Q: What does B1WC give for Si-site Mn (next to 3 Ge and 1 Sn) in trigonal Sn5Ge4Si3 in P3m1 (1/9 substitution) (remark: doubtful: the moment doesn't fit the electron count, so bands are partly filled on this k-mesh)?
A: The total magnetization of the cell is 4.499 μB and the highest spin magnetic moment among all atomic sites is 4.193 μB.

Task: estimate the PBEsol+D3(BJ) result for Se-site Sb in tetragonal ordered Mg0.5Cd0.5Se in P-4m2 (1/16 substitution).
Answer: total magnetization of the cell 0.998 μB and highest spin magnetic moment among all atomic sites 0.229 μB

Q: What does r²SCAN give for Si-site Ta (site 3 of 4) in trigonal HfSi2C3 in P3m1 (1/16 substitution)?
A: The total magnetization of the cell is 1 μB.

Task: estimate the AM05 result for O-site H (next to 2 Zr) in monoclinic Pb2ZrTiO6 in Cm (1/18 substitution) (remark: doubtful).
Answer: total magnetization of the cell 0.460 μB and highest spin magnetic moment among all atomic sites 0.214 μB

Task: estimate the HLE16 result for a neutral Lu interstitial in Ra2LuSbO6 in Fm-3m (30-atom cell) (remark: doubtful: the moment doesn't fit the electron count, so bands are partly filled on this k-mesh).
Answer: total magnetization of the cell 2 μB and highest spin magnetic moment among all atomic sites 0.285 μB

Q: What does r2SCAN+D3(BJ) give for a neutral Ga vacancy (site 3 of 3) in trigonal Ga6PAs5 in P31m (supercell size: 36 atoms) (remark: doubtful)?
A: The total magnetization of the cell is 0.250 μB and the highest spin magnetic moment among all atomic sites is 0.051 μB.

Task: estimate the vdW-DF-cx result for Si-site Sb in triclinic SiSTe in P-1 (1/12 substitution) (remark: doubtful).
Answer: total magnetization of the cell 0.056 μB and highest spin magnetic moment among all atomic sites 0.015 μB

Q: What does HSE06 give for Cd substituting for In in MnAgIn2Te4 in I-42m (1 in 8)?
A: The total magnetization of the cell is 17.75 μB and the highest spin magnetic moment among all atomic sites is 4.445 μB.

Q: What does PBEsol give for O-site Br (next to 1 W) in wolframite-type MgWO4 (1/16 substitution)?
A: The total magnetization of the cell is 1 μB.

Task: estimate the PBEsol result for P substituting for O (site 2 of 2) in Ca2MgO3 in Immm (1 in 15).
Answer: total magnetization of the cell 1 μB and highest spin magnetic moment among all atomic sites 0.381 μB

Task: estimate the r²SCAN result for Se-site Sn in chalcopyrite CuAlSe2 (1/16 substitution) (remark: doubtful).
Answer: total magnetization of the cell 0.222 μB and highest spin magnetic moment among all atomic sites 0.043 μB

Task: estimate the MS1 result for Si-site Ag (site 2 of 5) in 15R-SiC (1/20 substitution).
Answer: total magnetization of the cell 1.003 μB and highest spin magnetic moment among all atomic sites 0.158 μB

Q: What does LDA+U give for vanadium-site Fe in InVO4-V (1/4 substitution)?
A: The total magnetization of the cell is 2.998 μB and the highest spin magnetic moment among all atomic sites is 2.600 μB.

Q: What does r²SCAN give for O-site N (5-fold site) in 6H hexagonal perovskite Ba3SrTa2O9 (1/18 substitution)?
A: The total magnetization of the cell is 1 μB and the highest spin magnetic moment among all atomic sites is 0.712 μB.

Task: estimate the HSE06 result for N-site S in monoclinic FeCo2PdN in P2/m (1/6 substitution).
Answer: total magnetization of the cell 41.59 μB and highest spin magnetic moment among all atomic sites 3.205 μB

Q: What does MS-PBEl give for S-site Sb (site 2 of 2) in tetragonal ordered CdS0.75Te0.25 in P-4m2 (1/12 substitution) (remark: doubtful)?
A: The total magnetization of the cell is 0.334 μB and the highest spin magnetic moment among all atomic sites is 0.090 μB.